DFT results

hybrid DFT (HSE06) gives silicon-site magnesium paired with a silicon-on-carbon antisite defect in 4H-SiC (4H polytype, charge -1, spin 1/2, on the quasi-cubic site of C and the quasi-cubic site of Si, about C3v symmetry, nucleus: Si with 3 Si at 2.17 Å and 1 Mg at 2.40 Å, part of the defect and with the most spin) (remark: the isotropic part lacks core polarization) a principal ²⁹Si hyperfine value (smallest in size) of -229 MHz, a principal ²⁹Si hyperfine value (middle in size) of -229 MHz and a principal ²⁹Si hyperfine value (largest in size) of -416 MHz.